reaction Al(acac)(CH3)2* → Al(acac)(CH3)* + CH3* on Mo(321), acac: acetylacetonate by RPBE//rev-vdW-DF2 (remark: this method puts whole depositions too far uphill) → ΔE_rxn (species adsorbed separately) -0.46 eV
formation of adsorbed cyclopentadiene and H* from cyclo[CH2CH2CHCHCH]* on Ru(10-11) by rev-vdW-DF2 (remark: not checked against measurements) → ΔE_rxn (species adsorbed separately) -0.63 eV